Simulation summary

crystal & space group & system & method & result \\
\hline
germanium-III & - & - & TASK & calculated widest gap near the Fermi level 1.282 eV; calculated gap between filled and empty levels 1.282 eV \\
ZrSnS2Se2 & Pmn21 & sheet, 1 layer & rVV10 & mean distance to the nearest neighbour 2.578 Å; height between the outermost atoms 3.180 Å; lattice constant a 3.768 Å; lattice constant b 6.752 Å \\
IrAg2CuAl4 & P3m1 & neutral Ag-on-Al antisite (next to 3 Ir), 32-atom cell & DFT (r2SCAN) & mean outward shift of the defect site's first shell of neighbours 0.031 Å; largest shift of a host atom 0.292 Å \\
Zr2FeSi2 & P4/mbm & - & r²SCAN+rVV10 & energy of formation -0.7 eV/atom \\
cesium bromide & - & (10-10) film, about 13 Å thick, with K for the outermost Cs & HSEsol & calculated smallest direct gap 5.038 eV \\
VRh & P4/mmm & Nb incorporated on the Rh sublattice, 1 in 16 & r²SCAN-L & density of states within about 0.4 eV of the Fermi level 1.024 states/eV per atom \\
MnPd5Ni6 & Pmm2 & - & DFT (r2SCAN) & density of states within about 0.4 eV of the Fermi level 1.050 states/eV per atom; spin polarisation near the Fermi level -63.67 %; largest spin moment on one atom 3.687 μB \\
Pb2CdSeTe2 & C2/m & - & hybrid DFT (HSE06) & calculated band gap 0.7 eV \\
ordered MoS0.5Te1.5 & Pmm2 & neutral Mo vacancy (site 2 of 4), 24-atom cell & rMS-RPBEl & calculated gap between filled and empty levels 0.000 eV \\
Li10ZnAgCu2 & C2 & - & PET-OMat-S (machine-learned potential) & transverse speed of sound in a polycrystal 1.808 km/s; elastic Debye temperature 242.6 K \\
Na3Ba3PBi2(10-10) slab & P-62m & 14.5 Å film & hybrid DFT (HSE06) & calculated smallest direct gap 0.713 eV \\
Pt3Ag2(10-11) slab & R-3m & 4.8 Å film & r²SCAN+SOC & density of states within about 0.2 eV of the Fermi level 0.852 states/eV per atom \\
CdInSbS(11-20) slab & R3m & 4.4 Å film & HSEsol & calculated band gap 2.6 eV \\
CaTi2O4 & Cmcm & P incorporated on the Ti sublattice, 8.33% P & hybrid DFT (HSE06) & density of states within about 0.4 eV of the Fermi level 0.107 states/eV per atom \\
Al2MoO6(001) slab & P42/mnm & 17.1 Å film & LAK & calculated band gap 1.7 eV \\
Mn2Fe5Al(100) slab & I4/mmm & 7.7 Å film & HISS & calculated band gap 0.0 eV \\